Calculated properties

SOGGA run on SnAgGe (F4̄3m), fixed SnPtGe cell finished: lowest Γ-point phonon frequency excluding acoustic modes (imaginary reported as negative) = 135.8 1/cm
DFT-r2SCAN run on InAl5As6 (C222) finished: lowest Γ-point phonon frequency excluding acoustic modes (imaginary reported as negative) = 73.08 1/cm, average lattice thermal conductivity at 300 K = 30.20 W/(m·K), average κ_L at 300 K (isotopically pure) = 30.26 W/(m·K)
PET-OMat-S+D3(BJ) (machine-learned potential) run on ScInS3 (P21/m), +1.5% uniaxial strain along [010], other dimensions held finished: lowest Γ-point phonon frequency excluding acoustic modes (imaginary reported as negative) = 29.85 1/cm
DFT-PBEsol run on Ba2Rh2Si3Ge3 (C2) finished: lowest Γ-point phonon frequency excluding acoustic modes (imaginary reported as negative) = 86.03 1/cm
PET-MAD-S 1.6 (machine-learned potential) run on BaCuIn (P6̄m2) finished: lowest Γ-point phonon frequency excluding acoustic modes (imaginary reported as negative) = 81.22 1/cm
DFT-r2SCAN run on LaPtGe₃ (I4mm), +1.5% [001] uniaxial strain finished: lowest Γ-point phonon frequency excluding acoustic modes (imaginary reported as negative) = 76.59 1/cm
DFT-r2SCAN run on SrMgSb (I4/mmm) finished: lowest Γ-point phonon frequency excluding acoustic modes (imaginary reported as negative) = 64.86 1/cm
r2SCAN+D3(BJ) run on carborundum (SiC) (Cmmm), at a pressure of 6 GPa finished: lowest Γ-point phonon frequency excluding acoustic modes (imaginary reported as negative) = 242.1 1/cm